Computed values

When the (110) surface of Lu2Zr2O7 in C2/m (10.9 Å film) is calculated with r2SCAN+D3(BJ)-ATM, the conduction band minimum below the vacuum level is 2.8 eV.